Simulation summary

Within r2SCAN meta-GGA, tetragonal SnGa2Te (I-42d, tetragonal) (temperature: 300, doping: 20) is found to have a Nv*K* for electrons (n = 10²⁰ cm⁻³, T = 300 K) of 7.5, a ratio of the maximum n-type power factor along the best axis to the worst-axis power factor at the same carrier concentration and 300 K of 1.1, a Fermi surface complexity factor at 300 K for a hole concentration of 10²⁰ cm⁻³ of 1.7 and a peak σS² along the most favourable axis relative to σS² along the least favourable axis at equal p-type doping (300 K) of 1.1.
Within r2SCAN meta-GGA, hexagonal AgSrP (P63/mmc, hexagonal) (temperature: 300, doping: 20) is found to have a Nv*K* for electrons (n = 10²⁰ cm⁻³, T = 300 K) of 9.9, a ratio of the maximum n-type power factor along the best axis to the worst-axis power factor at the same carrier concentration and 300 K of 5.8, a Fermi surface complexity factor at 300 K for a hole concentration of 10²⁰ cm⁻³ of 2.4 and a peak σS² along the most favourable axis relative to σS² along the least favourable axis at equal p-type doping (300 K) of 7.0.
Within r2SCAN meta-GGA, hexagonal GaMgLa (P-62m, hexagonal) (temperature: 300, doping: 20) is found to have a Nv*K* for electrons (n = 10²⁰ cm⁻³, T = 300 K) of 4.6, a Fermi surface complexity factor at 300 K for a hole concentration of 10²⁰ cm⁻³ of 2.1 and a two-signed Seebeck coefficient at 300 K of 0.0 uV/K.
Er3Cu3Sb4 (I-43d) (temperature: 300, doping: 20) was studied in r2SCAN meta-GGA (remark: 4f levels left out), where its Nv*K* for electrons (n = 10²⁰ cm⁻³, T = 300 K) equals 1.4, its ratio of the maximum n-type power factor along the best axis to the worst-axis power factor at the same carrier concentration and 300 K equals 1.0, its Fermi surface complexity factor at 300 K for a hole concentration of 10²⁰ cm⁻³ equals 2.4 and its peak σS² along the most favourable axis relative to σS² along the least favourable axis at equal p-type doping (300 K) equals 1.0.
Within r2SCAN meta-GGA, trigonal Cd2SrSb2 (P-3m1, trigonal) (temperature: 300, doping: 20) is found to have a Nv*K* for electrons (n = 10²⁰ cm⁻³, T = 300 K) of 1.8, a ratio of the maximum n-type power factor along the best axis to the worst-axis power factor at the same carrier concentration and 300 K of 84.9, a Fermi surface complexity factor at 300 K for a hole concentration of 10²⁰ cm⁻³ of 1.8, a peak σS² along the most favourable axis relative to σS² along the least favourable axis at equal p-type doping (300 K) of 1.3 and a two-signed Seebeck coefficient at 300 K of 0.0 uV/K.
Within r2SCAN meta-GGA, orthorhombic CaSrGe (Pnma, orthorhombic) (temperature: 300, doping: 20) is found to have a Nv*K* for electrons (n = 10²⁰ cm⁻³, T = 300 K) of 1.1, a ratio of the maximum n-type power factor along the best axis to the worst-axis power factor at the same carrier concentration and 300 K of 4.9, a Fermi surface complexity factor at 300 K for a hole concentration of 10²⁰ cm⁻³ of 3.2 and a peak σS² along the most favourable axis relative to σS² along the least favourable axis at equal p-type doping (300 K) of 14.7.
Within r2SCAN meta-GGA, CuPt-ordered AlGaAs2 (R3m, rhombohedral) (temperature: 300, doping: 20) is found to have a Nv*K* for electrons (n = 10²⁰ cm⁻³, T = 300 K) of 3.8, a ratio of the maximum n-type power factor along the best axis to the worst-axis power factor at the same carrier concentration and 300 K of 2.1, a Fermi surface complexity factor at 300 K for a hole concentration of 10²⁰ cm⁻³ of 2.3 and a peak σS² along the most favourable axis relative to σS² along the least favourable axis at equal p-type doping (300 K) of 1.1.
hexagonal Ga2SrAs2 (P63/mmc, hexagonal) (temperature: 300, doping: 20) was studied in r2SCAN meta-GGA, where its Nv*K* for electrons (n = 10²⁰ cm⁻³, T = 300 K) equals 6.3, its ratio of the maximum n-type power factor along the best axis to the worst-axis power factor at the same carrier concentration and 300 K equals 22.5, its Fermi surface complexity factor at 300 K for a hole concentration of 10²⁰ cm⁻³ equals 1.0 and its peak σS² along the most favourable axis relative to σS² along the least favourable axis at equal p-type doping (300 K) equals 5.9.
orthorhombic HgYCsTe3 (Cmcm, orthorhombic) (temperature: 300, doping: 20) was studied in r2SCAN meta-GGA, where its Nv*K* for electrons (n = 10²⁰ cm⁻³, T = 300 K) equals 1.5, its ratio of the maximum n-type power factor along the best axis to the worst-axis power factor at the same carrier concentration and 300 K equals 369.0, its Fermi surface complexity factor at 300 K for a hole concentration of 10²⁰ cm⁻³ equals 1.3 and its peak σS² along the most favourable axis relative to σS² along the least favourable axis at equal p-type doping (300 K) equals 17.6.
orthorhombic SrLiSb (Pnma, orthorhombic) (temperature: 300, doping: 20) was studied in r2SCAN meta-GGA, where its Nv*K* for electrons (n = 10²⁰ cm⁻³, T = 300 K) equals 2.9, its ratio of the maximum n-type power factor along the best axis to the worst-axis power factor at the same carrier concentration and 300 K equals 2.3, its Fermi surface complexity factor at 300 K for a hole concentration of 10²⁰ cm⁻³ equals 1.3 and its peak σS² along the most favourable axis relative to σS² along the least favourable axis at equal p-type doping (300 K) equals 1.4.